Calculated properties

trigonal AlCu4 (0001) surface (space group P-3m1, trigonal), film 20.3 angstroms in thickness
functional: DFT (LDA)
remark: doubtful
work function: 5.31 eV

monoclinic Ti3Pb2O8 (110) surface (space group C2/m, monoclinic), film 5.3 angstroms in thickness
functional: LDA+U
ionization potential (IP): 5.79 eV

rhombohedral ScSbO3 (space group R3m, rhombohedral)
functional: HSE06+BSE
589 nm refractive index with excitonic contributions included: 2.256

Na2H4BO4Cl (space group P4/nmm), Te substituting for Cl, 1 in 4
functional: DFT (r2SCAN)
lattice parameter along the a axis: 7.359 Å
c: 4.830 Å
average bond length at the dopant site (4 nearest neighbors): 2.420 Å
relative change in mean atomic volume: 4.513 %